Na2AuBi intermetallic (Cmcm) | PBEsol with spin-orbit coupling | PBEsol+SOC band gap 0.06 eV